Simulation summary

WC run on CrRuFeGa in F-43m finished: volume = 12.2 Å³/atom